DFT results

TbBr₂Cl in C2/m
functional: r2SCAN+rVV10
cell volume per atom: 33.6 Å^3/atom

Ni₂ZrLaAs₂ in P-3m1
functional: r²SCAN
modulus of rigidity: 60.1 GPa
Young's modulus E: 156 GPa
Poisson's ratio σ: 0.30
crystallographic density D_x: 7.55 g cm⁻³
K: 126 GPa
elastic anisotropy index Aᵁ: 0.20

Al₅CuPd₄ in P4/mmm
functional: r²SCAN
cell volume per atom: 14.0 Å^3/atom

Co₃Ni₆S₈ in Imm2
functional: r²SCAN
average Bader volume per Ni atom: 11.0 Å³
average Bader volume per Co atom: 10.7 Å³
average Bader volume per S atom: 18.5 Å³

PdCu₃Tl₂F₁₂ in C2
functional: r2SCAN shifted to the HSE06 gap
n_∞: 1.81
ion-clamped dielectric constant: 3.29
n at 589 nm: 1.92
birefringence Δn at long wavelengths: 0.123
589 nm birefringence: 0.206
ν_d: 8.1

Sn₂PdMg₂ in I4₁/amd
functional: r²SCAN
compression modulus: 71 GPa

AuNi₃YB in P6/mmm
functional: r²SCAN
perceptual lightness L*: 80
CIELAB red-green coordinate a*: 0.00
b* (CIELAB color): 7
C*_ab: 7

AlMg₁₁Ca in C2/m
functional: r²SCAN
remark: metallic, and in good metals electrons carry most of the heat
B/G: 1.46
longitudinal sound velocity v_L: 6.42 km/s
transverse acoustic velocity: 3.84 km/s
Debye sound velocity v_D: 4.25 km/s
Debye temperature: 441 K
κ_ph,min: 0.96 W/(m·K)

Hg₃S₂ICl in C2/m
functional: r2SCAN+rVV10
distance between the nearest mercury and sulfur atoms: 2.42 angstrom
distance between the nearest mercury and chlorine atoms: 2.79 angstrom
distance between the nearest mercury and iodine atoms: 3.03 angstrom

Lu₅Si₃C in P6₃/mcm
functional: r²SCAN
formation energy from the elements: -0.72 eV/atom

WNbTa₂ in P4/mmm
functional: r²SCAN
stiffness matrix element C11: 305 GPa
stiffness matrix element C12: 187 GPa
stiffness matrix element C13: 167 GPa
stiffness matrix element C33: 300 GPa
stiffness matrix element C44: 47.2 GPa
stiffness matrix element C66: 36.8 GPa

Bi₃Pd₁₂Sc in P4/mmm
functional: r²SCAN
nearest-neighbour spacing d(Pd–Pd): 2.80 angstrom
distance between the nearest scandium and palladium atoms: 2.80 angstrom
distance between the nearest palladium and bismuth atoms: 2.88 angstrom